We ran r²SCAN+rVV10 on BaSi3 [#11] and found that its volume is 24.1 Å3/atom.
We ran r2SCAN on InBiS3 [#160] and found that its hole effective mass in the heaviest direction is 1.68 m_e, its m*_DOS,h is 5.66 m_e, its energy separation to the next band at the valence band maximum is 0.81 eV and its smallest energy separation to the next band among states near the valence band maximum is 0.70 eV.
When Ga2La [#191] is calculated with r2SCAN, the net spin moment is 0.00 μB/atom.
When Nb5Te4 [#87] is calculated with r2SCAN, the calculated energy band gap is 0.00 eV.
When Co2BaGe2O7 [#62] is calculated with r2SCAN, the theoretical density is 4.99 g/cm^3, the E_hull (compound itself excluded from the hull) is 76 meV per atom and the cohesion energy is 5.09 eV atom⁻¹.
We ran r2SCAN on ordered Mg0.5Hg0.5Pt [#123] and found that its theoretical density is 15.53 g/cm^3, its E_hull (compound itself excluded from the hull) is 53 meV per atom, its cohesion energy is 3.90 eV atom⁻¹ and its Fermi-level density of states is 0.25 per eV per atom.
When β-K2SO4-type cesium tetrachlorozincate is calculated with r2SCAN, the net spin moment is 0.00 μB/atom.
We ran r²SCAN+rVV10 on In5CaN2 [#166] and found that its highest Drude plasma frequency along any direction is 5.27 eV and its plasma frequency spread Δω_p (max − min) is 4.08 eV.
When In3AsTe3 [#160] (temperature: 300, bands: hse06, doping: 19) is calculated with r²SCAN's bands fitted to HSE06's (with spin-orbit coupling), the bandgap of the input band structure (HSE06 with spin-orbit coupling, negative if the bands overlap) is 1.31 eV.
When YP12I3 [#11] is calculated with r²SCAN+rVV10, the formation energy from the elements is -0.38 eV atom⁻¹.
When SiOSe [#36] is calculated with r²SCAN+rVV10, the theoretical density is 3.38 g/cm^3, the E_hull (compound itself excluded from the hull) is 70 meV per atom and the cohesion energy is 5.17 eV atom⁻¹.
When TaSbO4 [C2/c] is calculated with DD-RSH-CAM with spin-orbit coupling, the calculated excess of the smallest direct bandgap over the fundamental bandgap at the DD-RSH-CAM level is 0.07 eV.
We ran rev-vdW-DF2 on AlYSe3 [#12] and found that its net spin moment is 0.00 μB/atom.
We ran r²SCAN+rVV10 on CsGeIBr2 [Amm2] and found that its volume is 37.3 Å3/atom.
We ran r2SCAN on Ge2AsSeCl3 [#6] and found that its calculated minimum vertical gap between the valence and conduction bands is 2.40 eV.
When Be3ZnTe4 [#121] is calculated with r2SCAN, the clamped-ion permittivity ε_∞ computed with the r2SCAN functional is 7.14.